Computed values

1. pristine Co(0001), surface Co atom (bonded to 9 Co, and to C and Co of the adsorbate; level with the adsorbate-free surface's top heavy atom; one of 2 alike) beside intact adsorbed CoCp(CO)2, adsorption density 1.19 nm⁻²: RPBE ΔSCF on r²SCAN+rVV10 geometries (remark: its lab check passed, but had no case like this; its calibration, in a metal, may not carry over; about the mean of a spin-split line) Co 2p3/2 core-level binding energy relative to E_F (calibrated against one experimental peak) 778.24 eV
2. monoclinic HfO2 (P2_1/c, No. 14), Lu(Hf)-Lu(Hf) associate, charge -1, spin 1/2, about C1 symmetry, nucleus: Lu with 7 O at 2.15 to 2.32 Å, part of the defect, 2.3 Å from the atom with the most spin: DD-PBE0 on HSE06 geometries (remark: this charge is never the stable one) spin-up minus spin-down electron count in the atom's Voronoi cell -0.003 electrons
3. interstitial O near the interface of amorphous ZrO2 on amorphous Al2O3, 4.4 Å into the amorphous ZrO2 from interface 2, bonded to 2 O + 1 Zr at charge +2, bonded to 3 Zr at charge -2: HSE06 (remark: one site in one model; this method missed its lab check) effective correlation energy U (negative for negative-U behavior), charge state +1 0.95 eV, effective correlation energy U (negative for negative-U behavior), charge state 0 0.67 eV
4. amorphous InGaZnO_x (In/Ga/Zn molar ratio 3/2/1), In atom (bonded to 4 O; 3.84 Å from the defect) at interstitial H (charge -1; as H on metal; nearest metals In at 1.8 Å, In at 2.2 Å, Ga at 3.0 Å, Zn at 3.6 Å and In at 3.7 Å): LAK on r²SCAN geometries (remark: such values missed their lab check, which had only other elements; a learned potential made the glass; usually not the lowest form at this charge; includes a lasting rearrangement of the glass) C_Q (e²qQ/h) of ¹¹⁵In -175 MHz